Simulation summary

AgAuCl4 [C2/m], on the lattice of AgAuBr4; rev-vdW-DF2 (remark: doubtful); mean electron effective mass 1.38 electron masses
Zn2SiO4 [I-42d], -3% uniaxial strain along [001], other dimensions held; TPSS; mean electron effective mass 0.34 electron masses
MnAl₂Mg₂S₆ [C2/m]; DFT-PBEsol; mean electron effective mass 0.67 electron masses
Cd5MgSTe5 [Pmm2]; DFT-r2SCAN; mean electron effective mass 0.12 electron masses
IrSr₂H₅ [I4mm]; DFT (LDA); mean electron effective mass 0.58 electron masses
BiCaCsBr₆ [P-31m]; DFT-PBEsol; mean electron effective mass 1.02 electron masses
C8H6O4S2W [P-1], at 1 GPa; rVV10; mean electron effective mass 3.12 electron masses
InCs₂Cl₅ [P4/mmm], -0.5% axial strain in the [100] direction; DFT-HSE06; mean electron effective mass 0.62 electron masses
PbB₂Te₄ [I422]; TASK (remark: doubtful); mean electron effective mass 0.43 electron masses
GaBr₂ [C2/m], at a pressure of 1.5 GPa; DFT-HSE06; mean electron effective mass 0.35 electron masses
C₄H₁₂Br₆O₄Ta₂ [P-1], -4.5% (001) biaxial strain, out-of-plane dimension fixed; r²SCAN+D3(BJ) (remark: doubtful); mean electron effective mass 4.41 electron masses
PbBa₂Te₃ [P-3m1], (0001) plane strained biaxially by +2%; DFT-r2SCAN; mean electron effective mass 0.30 electron masses